Calculated properties

A calcium–iron defect pair (Ca_Ga–Fe_Ga) in wurtzite GaN (P6₃mc) (charge 0, spin 2, about Cs symmetry, nucleus: Ga with 4 N at 1.94 to 1.98 Å, 3.17 Å from the atom with the most spin) was studied in r2SCAN on HSE06 geometries, where its quadrupole coupling eQVzz/h of ⁶⁹Ga equals 9.92 MHz and its net spin on the atom (in its Voronoi cell) equals 0.011 electrons.